vdW-DF2 gives O substituting for N (next to 1 Si) in HfGe4SiN8 [R3m] (1 in 32) (remark: doubtful: it includes the strain energy of another functional's geometry) a substitution energy of -3.06 eV.

optB88-vdW predicts that a substitutional Ba impurity at the Y site (Ba_Y) (site 2 of 2) in CaY2ZrO6 [R3] (1 in 8) (remark: doubtful: it includes the strain energy of another functional's geometry) has a substitution energy of 4.47 eV.